Calculated properties

gas-phase dissociative electron attachment e⁻ + ZrCl3(OiPr) → ZrCl3⁻ + OiPr by ωB97M-V//ωB97X-D3(BJ) (remark: not checked against measurements; a ground state's spin is unsure) => thermochemical threshold energy at 0 K 3.64 eV
the gas-phase dissociative ionization e⁻ + AcOEt → CH3CH2OCO⁺ + CH3 + 2 e⁻, parent molecule: ethyl acetate by B2GP-PLYP-D3(BJ)//ωB97X-D3(BJ) (remark: this method's mean absolute error is over its lab check's limit) => thermochemical threshold energy at 0 K 10.82 eV
gas-phase dissociative electron attachment e⁻ + Si(vinyl)4 → Si(vinyl)3 + C2H3⁻ by r²SCAN-D4//ωB97X-D3(BJ) (remark: not checked against measurements) => thermochemical threshold energy at 0 K 3.16 eV
gas-phase dissociative ionization e⁻ + Nb(NMe2)3 → Nb(NMe2)2 + NMe2⁺ + 2 e⁻ by PBE0-D3(BJ)//ωB97X-D3(BJ) (remark: not checked against measurements; a ground state's spin is unsure; the ion is taken intact, though it has a lower isomer) => thermochemical threshold energy at 0 K 11.94 eV
gas-phase reaction e + SbCl3(PH3) → PH3⁺ + SbCl3 + 2e by CCSD(T)//ωB97X-D3(BJ) (remark: not checked against measurements) => thermochemical threshold energy at 0 K 9.93 eV
the gas-phase dissociative electron attachment e⁻ + Co(CO)2(NO)(N2) → Co(CO)(NO)(N2)⁻ + CO by ωB97M-V//ωB97X-D3(BJ) (remark: not checked against measurements; the double hybrid and the other functionals disagree; spin-contaminated) => thermochemical threshold energy at 0 K -0.04 eV
gas-phase dissociative ionization e⁻ + GeF4(NHMe2) → GeF4 + HNMe2⁺ + 2 e⁻ by ωB97M-V//ωB97X-D3(BJ) (remark: not checked against measurements) => thermochemical threshold energy at 0 K 9.18 eV
gas-phase dissociative ionization e⁻ + AlCl(SMe) → Al(SMe) + Cl⁺ + 2 e⁻ by PBE0-D3(BJ)//ωB97X-D3(BJ) (remark: not checked against measurements) => thermochemical threshold energy at 0 K 16.41 eV